DFT results

Task: estimate the r2SCAN+U result for hexagonal CaNiO₃ (space group #194).
Answer: volume 10.9 Å³/atom

Q: What does r2SCAN give for the (0001) surface of CaAl2As2O7 (space group R-3c)?
A: The surface energy is 0.84 J/m2.

Task: estimate the r2SCANh result for cubic Y₁₆AgZn₇S₃₂ (space group #215).
Answer: calculated band gap 0.00 eV

Q: What does r2SCAN give for the (312) tetragonal Co₂B surface (space group #140)?
A: The surface energy is 2.78 J/m2.

Task: estimate the r2SCAN result for CaGaP (space group P4/nmm).
Answer: energy of formation -0.83 eV/atom

Task: estimate the r2SCAN+rVV10 result for cubic Pb₃SnTe₄ (space group #221).
Answer: volume 33.6 Å³/atom

Task: estimate the r2SCAN, against HSE06's band edges result for the Fe interstitial in monoclinic Bi₂O₂(SO₄) (space group #15).
Answer: defect's donor level, below the conduction-band bottom 1.23 eV, defect's acceptor level, above the valence-band top 3.23 eV and defect's deepest level, from the nearer band edge 1.27 eV

Task: estimate the an optimally tuned hybrid with spin-orbit coupling result for CsCuSe (space group Pmma).
Answer: calculated band gap 3.37 eV

Task: estimate the r2SCANh result for triclinic TiTe₇Se₈O₃₂ (space group #1).
Answer: volume 15.8 Å³/atom

Task: estimate the r2SCAN+rVV10, against HSE06's band edges result for a Ni-for-Ge substitution in chalcopyrite MgGeSb₂.
Answer: defect's acceptor level, above the valence-band top 0.35 eV and defect's deepest level, from the nearer band edge 0.40 eV

Task: estimate the r2SCAN result for the (210) orthorhombic ZrNbP surface (space group #62).
Answer: adsorption energy of H by r2SCAN -1.25 eV, adsorption energy of OH by r2SCAN -2.17 eV and adsorption energy of H less that of OH by r2SCAN 0.92 eV

Q: What does GW (G0W0@r2SCAN) give for tetragonal BeZnSi₂As₄ (space group #82) (start: r²SCAN)?
A: The calculated band gap is 2.00 eV.